## AlH(CH3)F* → AlH(CH3)* + F* on the Al-terminated RuAl(100) surface
r²SCAN+rVV10//rev-vdW-DF2 results
remark: the same calculation in rev-vdW-DF2 missed its lab check
activation energy (E_a) relative to the adsorbed reactant state: 1.26 eV
saddle-point energy with respect to the gaseous reactant: -1.38 eV

## reaction Ti(NH3)CpCl2* → TiCpCl2* + NH3* on N/Ti-terminated TiN(100)
r²SCAN+rVV10//rev-vdW-DF2 results
remark: the same calculation in rev-vdW-DF2 missed its lab check
activation energy (E_a) relative to the adsorbed reactant state: 0.04 eV

## the reaction Ir(EtCp)(cod)* → Ir(cyclo[C(CHCH3)CHCHCHCH])(cod)* + H* on Ir(211), cod: 1,5-cyclooctadiene
optB88-vdW//rev-vdW-DF2 results
remark: the same calculation in rev-vdW-DF2 missed its lab check
activation energy (E_a) relative to the adsorbed reactant state: 0.81 eV
saddle-point energy with respect to the gaseous reactant: -3.35 eV

## H loss from cyclo[CH2CH2CH2CH2CH2CH]* to the surface, giving cyclo[CH2CH2CH2CH2CHCH]* + H*, on Ru(0001)
optB88-vdW//rev-vdW-DF2 results
remark: the same calculation in rev-vdW-DF2 missed its lab check
activation energy (E_a) relative to the adsorbed reactant state: 0.39 eV

## reaction C2H2* → 2 CH* on Si-terminated tetragonal MoSi2(112)
RPBE//rev-vdW-DF2 results
remark: the surface itself rearranges
activation energy (E_a) relative to the adsorbed reactant state: 1.12 eV
saddle-point energy with respect to the gaseous reactant: -0.52 eV

## reaction Al(hfac)(CH3)2* → Al(hfac)(CH3)* + CH3* on Rh(111), hfac: hexafluoroacetylacetonate
rev-vdW-DF2 results
remark: this method missed its lab check; a bond is so stretched that an adsorbate may be little more than its pieces; the barrier may be far too high, as the path may not begin at the reactant's lowest pose; the path may not begin at the reactant's pose
activation energy (E_a) relative to the adsorbed reactant state: 0.36 eV

## the reaction Ta(NH3)Cl* → Ta(HCl)(NH2)* on N-terminated ε-TaN(10-11)
RPBE//rev-vdW-DF2 results
remark: only an estimate, as no saddle converged
activation energy (E_a) relative to the adsorbed reactant state: 1.72 eV

## the reaction SiHI2* → SiI2* + H* on Si-terminated C54-TiSi2(111)
RPBE//rev-vdW-DF2 results
activation energy (E_a) relative to the adsorbed reactant state: 0.26 eV

## surface reaction HF(ads) → F(ads) + H(ads) on Co/Si-terminated CoSi(100)
optB88-vdW//rev-vdW-DF2 results
remark: the same calculation in rev-vdW-DF2 missed its lab check
activation energy (E_a) relative to the adsorbed reactant state: 0.50 eV
saddle-point energy with respect to the gaseous reactant: 0.22 eV

## dissociation step H2(a) → 2 H(a) over Mo(110) with a Cp ligand density of 2.3 nm⁻², 1.75 nm² cell
rev-vdW-DF2 results
remark: this method missed its lab check on clean surfaces' barriers; an adsorbed state may be short-lived
activation energy (E_a) relative to the adsorbed reactant state: 0.02 eV

## dissociation of adsorbed CHOH into adsorbed COH and an adsorbed H atom on Al-terminated γ-TiAl(110)
rev-vdW-DF2 results
remark: this method missed its lab check
activation energy (E_a) relative to the adsorbed reactant state: 0.29 eV

## the reaction CHNH2* → NH2* + CH* on Al/Sc-terminated Al3Sc(111)
RPBE//rev-vdW-DF2 results
activation energy (E_a) relative to the adsorbed reactant state: 1.09 eV

## CHOH* → COH* + H* on the Si-terminated NiSi2(111) surface
r²SCAN+rVV10//rev-vdW-DF2 results
remark: the same calculation in rev-vdW-DF2 missed its lab check
activation energy (E_a) relative to the adsorbed reactant state: 1.54 eV

## SiBrI3* → SiBrI2* + I* on the Si-terminated Mo3Si(110) surface
RPBE//rev-vdW-DF2 results
remark: the barrier may be too low, as DFT didn't follow the whole path; it probably has a faster way to split
activation energy (E_a) relative to the adsorbed reactant state: 0.21 eV
saddle-point energy with respect to the gaseous reactant: -0.67 eV

## cleavage of boron from surface-bound BBB, with B2 and B both staying adsorbed, on tetragonal WSi2(112) terminated by silicon
r²SCAN+rVV10//rev-vdW-DF2 results
remark: the same calculation in rev-vdW-DF2 missed its lab check; the surface itself rearranges; a lower path, on which other bonds change too, may exist; only an estimate, as no saddle converged
activation energy (E_a) relative to the adsorbed reactant state: 1.19 eV

## formation of Mo(NH2)Cl2* and H* from Mo(NH3)Cl2* on the Mo/N-terminated β-Mo2N(001) slab
r²SCAN+rVV10//rev-vdW-DF2 results
remark: the same calculation in rev-vdW-DF2 missed its lab check; a much lower path may exist
activation energy (E_a) relative to the adsorbed reactant state: 1.38 eV